Computed values

[optB86b-vdW] Janus H-MoSTe monolayer (Te-Mo-S, S facing up) on a single WSe2 layer in AbA BaB registry, stacking listed bottom to top, anions in uppercase, layers strained to a common in-plane lattice constant (remark: not checked against measurements; sensitive to the choice of valence shells): interlayer separation measured between the facing planes of atoms = 3.335 Å